According to GGA-PBEsol, trigonal Au2CaSn2Y (P-3m1) has a lowest optical phonon at the zone centre (negative if imaginary) of -67.22 cm⁻¹.